{"formula": "gaseous YCl2I", "case": "name: dichloroiodoyttrium", "xc": "binary-encounter-Bethe (BEB) theory on Hartree-Fock orbitals with an ωB97M-V threshold", "remark": "not checked against measurements; Hartree-Fock's electronic state may differ from DFT's", "total electron-impact ionization cross section at 70 eV [Å²]": 15.1, "total electron-impact ionization cross section at 100 eV [Å²]": 14.2, "total electron-impact ionization cross section at 200 eV [Å²]": 10.7, "total electron-impact ionization cross section at 500 eV [Å²]": 6.06, "total electron-impact ionization cross section at 1000 eV [Å²]": 3.62}
{"formula": "gaseous MoO2(acac)2", "case": "name: bis(acetylacetonato)dioxomolybdenum", "xc": "binary-encounter-Bethe (BEB) theory on Hartree-Fock orbitals with an ωB97M-V threshold", "remark": "not checked against measurements; Hartree-Fock's electronic state may differ from DFT's", "total electron-impact ionization cross section at 70 eV [Å²]": 31.9, "total electron-impact ionization cross section at 100 eV [Å²]": 32.3, "total electron-impact ionization cross section at 200 eV [Å²]": 27.0, "total electron-impact ionization cross section at 500 eV [Å²]": 16.5, "total electron-impact ionization cross section at 1000 eV [Å²]": 10.2}
{"formula": "gaseous Cu(NH2)(acac)", "case": "name: (acetylacetonato)(amido)copper", "xc": "binary-encounter-Bethe (BEB) theory on Hartree-Fock orbitals with an ωB97M-V threshold", "remark": "not checked against measurements; its ionization threshold is unsure; Hartree-Fock's electronic state may differ from DFT's", "total electron-impact ionization cross section at 70 eV [Å²]": 18.3, "total electron-impact ionization cross section at 100 eV [Å²]": 18.5, "total electron-impact ionization cross section at 200 eV [Å²]": 15.7, "total electron-impact ionization cross section at 500 eV [Å²]": 9.81, "total electron-impact ionization cross section at 1000 eV [Å²]": 6.14}
{"formula": "gaseous Zn(O2CH)", "case": "name: (formato)zinc", "xc": "binary-encounter-Bethe (BEB) theory on Hartree-Fock orbitals with an ωB97M-V threshold", "remark": "not checked against measurements", "total electron-impact ionization cross section at 70 eV [Å²]": 6.93, "total electron-impact ionization cross section at 100 eV [Å²]": 7.12, "total electron-impact ionization cross section at 200 eV [Å²]": 6.30, "total electron-impact ionization cross section at 500 eV [Å²]": 4.18, "total electron-impact ionization cross section at 1000 eV [Å²]": 2.70}
{"formula": "gaseous ZnMe(SiH3)", "case": "name: methyl(silyl)zinc", "xc": "binary-encounter-Bethe (BEB) theory on Hartree-Fock orbitals with an ωB97M-V threshold", "remark": "not checked against measurements", "total electron-impact ionization cross section at 70 eV [Å²]": 10.5, "total electron-impact ionization cross section at 100 eV [Å²]": 10.0, "total electron-impact ionization cross section at 200 eV [Å²]": 7.90, "total electron-impact ionization cross section at 500 eV [Å²]": 4.79, "total electron-impact ionization cross section at 1000 eV [Å²]": 2.98}
{"formula": "gaseous CdBr", "case": "name: cadmium monobromide", "xc": "binary-encounter-Bethe (BEB) theory on Hartree-Fock orbitals with an ωB97M-V threshold", "remark": "not checked against measurements", "total electron-impact ionization cross section at 70 eV [Å²]": 8.65, "total electron-impact ionization cross section at 100 eV [Å²]": 8.19, "total electron-impact ionization cross section at 200 eV [Å²]": 6.42, "total electron-impact ionization cross section at 500 eV [Å²]": 3.82, "total electron-impact ionization cross section at 1000 eV [Å²]": 2.34}
{"formula": "gaseous FeBr2(CO)2", "case": "name: dibromodicarbonyliron", "xc": "binary-encounter-Bethe (BEB) theory on Hartree-Fock orbitals with an ωB97M-V threshold", "remark": "not checked against measurements; Hartree-Fock's electronic state may differ from DFT's", "total electron-impact ionization cross section at 70 eV [Å²]": 15.4, "total electron-impact ionization cross section at 100 eV [Å²]": 15.1, "total electron-impact ionization cross section at 200 eV [Å²]": 12.3, "total electron-impact ionization cross section at 500 eV [Å²]": 7.44, "total electron-impact ionization cross section at 1000 eV [Å²]": 4.59}
{"formula": "gaseous HfCpF3", "case": "name: (cyclopentadienyl)trifluorohafnium", "xc": "binary-encounter-Bethe (BEB) theory on Hartree-Fock orbitals with an ωB97M-V threshold", "remark": "not checked against measurements; Hartree-Fock's electronic state may differ from DFT's", "total electron-impact ionization cross section at 70 eV [Å²]": 15.1, "total electron-impact ionization cross section at 100 eV [Å²]": 15.4, "total electron-impact ionization cross section at 200 eV [Å²]": 13.2, "total electron-impact ionization cross section at 500 eV [Å²]": 8.22, "total electron-impact ionization cross section at 1000 eV [Å²]": 5.12}
{"formula": "gaseous SbBr", "case": "name: antimony monobromide", "xc": "binary-encounter-Bethe (BEB) theory on Hartree-Fock orbitals with an ωB97M-V threshold", "remark": "not checked against measurements", "total electron-impact ionization cross section at 70 eV [Å²]": 9.01, "total electron-impact ionization cross section at 100 eV [Å²]": 8.16, "total electron-impact ionization cross section at 200 eV [Å²]": 5.85, "total electron-impact ionization cross section at 500 eV [Å²]": 3.18, "total electron-impact ionization cross section at 1000 eV [Å²]": 1.86}
{"formula": "gaseous MoI4", "case": "name: molybdenum tetraiodide", "xc": "binary-encounter-Bethe (BEB) theory on Hartree-Fock orbitals with an ωB97M-V threshold", "remark": "not checked against measurements; its ionization threshold is unsure; Hartree-Fock's electronic state may differ from DFT's", "total electron-impact ionization cross section at 70 eV [Å²]": 23.9, "total electron-impact ionization cross section at 100 eV [Å²]": 22.0, "total electron-impact ionization cross section at 200 eV [Å²]": 16.2, "total electron-impact ionization cross section at 500 eV [Å²]": 9.00, "total electron-impact ionization cross section at 1000 eV [Å²]": 5.33}
{"formula": "gaseous SiFI", "case": "name: fluoroiodosilylene", "xc": "binary-encounter-Bethe (BEB) theory on Hartree-Fock orbitals with an ωB97M-V threshold", "remark": "not checked against measurements", "total electron-impact ionization cross section at 70 eV [Å²]": 9.02, "total electron-impact ionization cross section at 100 eV [Å²]": 8.44, "total electron-impact ionization cross section at 200 eV [Å²]": 6.40, "total electron-impact ionization cross section at 500 eV [Å²]": 3.65, "total electron-impact ionization cross section at 1000 eV [Å²]": 2.19}
{"formula": "gaseous PtI2", "case": "name: platinum diiodide", "xc": "binary-encounter-Bethe (BEB) theory on Hartree-Fock orbitals with an ωB97M-V threshold", "remark": "not checked against measurements; its ionization threshold is unsure; Hartree-Fock's electronic state may differ from DFT's", "total electron-impact ionization cross section at 70 eV [Å²]": 15.3, "total electron-impact ionization cross section at 100 eV [Å²]": 14.3, "total electron-impact ionization cross section at 200 eV [Å²]": 10.8, "total electron-impact ionization cross section at 500 eV [Å²]": 6.13, "total electron-impact ionization cross section at 1000 eV [Å²]": 3.67}
{"formula": "gaseous ZnH(hmds)", "case": "name: (bis(trimethylsilyl)amido)hydridozinc", "xc": "binary-encounter-Bethe (BEB) theory on Hartree-Fock orbitals with an ωB97M-V threshold", "remark": "not checked against measurements", "total electron-impact ionization cross section at 70 eV [Å²]": 28.2, "total electron-impact ionization cross section at 100 eV [Å²]": 27.4, "total electron-impact ionization cross section at 200 eV [Å²]": 21.7, "total electron-impact ionization cross section at 500 eV [Å²]": 12.9, "total electron-impact ionization cross section at 1000 eV [Å²]": 7.89}
{"formula": "gaseous CHFCl", "case": "name: chlorofluoromethyl radical", "xc": "binary-encounter-Bethe (BEB) theory on Hartree-Fock orbitals with an ωB97M-V threshold", "remark": "not checked against measurements", "total electron-impact ionization cross section at 70 eV [Å²]": 5.86, "total electron-impact ionization cross section at 100 eV [Å²]": 5.90, "total electron-impact ionization cross section at 200 eV [Å²]": 4.92, "total electron-impact ionization cross section at 500 eV [Å²]": 3.00, "total electron-impact ionization cross section at 1000 eV [Å²]": 1.85}
{"formula": "gaseous CoOI2", "case": "name: diiodooxocobalt", "xc": "binary-encounter-Bethe (BEB) theory on Hartree-Fock orbitals with an ωB97M-V threshold", "remark": "not checked against measurements; its ionization threshold is unsure; Hartree-Fock's electronic state may differ from DFT's; a ground state's spin is unsure", "total electron-impact ionization cross section at 70 eV [Å²]": 13.4, "total electron-impact ionization cross section at 100 eV [Å²]": 12.7, "total electron-impact ionization cross section at 200 eV [Å²]": 10.0, "total electron-impact ionization cross section at 500 eV [Å²]": 5.97, "total electron-impact ionization cross section at 1000 eV [Å²]": 3.67}
{"formula": "gaseous RuO(OH)2", "case": "name: dihydroxooxoruthenium", "xc": "binary-encounter-Bethe (BEB) theory on Hartree-Fock orbitals with an ωB97M-V threshold", "remark": "not checked against measurements; Hartree-Fock's electronic state may differ from DFT's; a ground state's spin is unsure", "total electron-impact ionization cross section at 70 eV [Å²]": 8.72, "total electron-impact ionization cross section at 100 eV [Å²]": 9.02, "total electron-impact ionization cross section at 200 eV [Å²]": 7.88, "total electron-impact ionization cross section at 500 eV [Å²]": 5.00, "total electron-impact ionization cross section at 1000 eV [Å²]": 3.13}